When hexagonal Pt2Fe (P-62m) is calculated with HSE06, the calculated band gap Eg is 0.00 eV.
We ran optB88-vdW on BaHfSe3 (Cmcm) (remark: doubtful: it includes the strain energy of another functional's geometry) and found that its E_form is -1.75 eV/atom.
We ran PBEsol on a silver-on-palladium substitution (4-fold site) in orthorhombic Al2Pd2Ce (Cmme) (sublattice concentration 1/12) and found that its unit-cell parameter a is 6.024 angstrom, its lattice parameter b is 5.988 angstrom, its unit cell dimension c is 10.35 angstrom, its average distance from the dopant site to its 4 nearest neighbors is 2.558 angstrom and its lattice volume change on a per-atom basis is 0.589 %.
We ran SOGGA on a lead-on-magnesium substitution in tetragonal Pt5MgP (P4/mmm) (sublattice concentration 1/4) and found that its energy of substitution is 2.07 eV.